Simulation summary

non-crystalline Al2O3 with 7.2 surface OH groups per square nanometer, reaction Ru(acac)2(CO)2 → Ru(acac)2(CO)* + CO (Ru(acac)2(CO)2 = bis(acetylacetonato)dicarbonylruthenium), 2.22 nm² of surface per supercell / r2SCAN+rVV10 (remark: an unconfirmed saddle; one patch of a glass that a learned potential made; the slab has a lower form) / lower bound on the magnitude of the imaginary vibrational frequency at the transition state: 101 cm⁻¹
clean c-TaN(100), distorted, reaction Ru(EtCp)(dmpd) → Ru(EtCp)* + dmpd* (Ru(EtCp)(dmpd) = (2,4-dimethylpentadienyl)(ethylcyclopentadienyl)ruthenium), 1.54 nm² of surface per supercell / r2SCAN+rVV10 (remark: a structure isn't fully relaxed; an unconfirmed saddle; the ideal slab's distortion is peculiar to this cell) / lower bound on the magnitude of the imaginary vibrational frequency at the transition state: 96 cm⁻¹